Computed values

Nb$_3$Ru in P4/mmm, #123 by AM05+SOC → electronic DOS in a window of about ±0.2 eV centered on the Fermi energy 0.557 states/eV per atom
C$_{52}$H$_{32}$N$_6$ in P$\bar{1}$, #2, pressure: 1 GPa by r2SCAN+D3(BJ) (remark: doubtful: the cell isn't fully relaxed) → frequency of the lowest Γ-point optical mode (negative values denote imaginary frequencies) 42.04 1/cm
HfZrMn3Ge4 in Fmm2 by PBEsol+DMFT → largest persistent d-electron local moment in the paramagnet 2.128 μ_B, highest instantaneous on-site magnetic moment of the d electrons 2.712 μ_B
Mg$_2$CuAlSe$_4$ in I$\bar{4}$, #82, pressure: 6 GPa by PBEsol → hole effective mass m$_h$* harmonically averaged over directions 0.555 m_e